First-principles data

We ran r2SCAN on In₄AlP₃As₂ (I4̄m2, no. 119) and found that its heat of formation is -0.4 eV per atom.
In experiments on SrHfO3 (monoclinic), the formation enthalpy is -1783.6 kJ/mol (298 K). When tetragonal SrHfO₃ is calculated with MS0, the heat of formation is -3.6 eV per atom.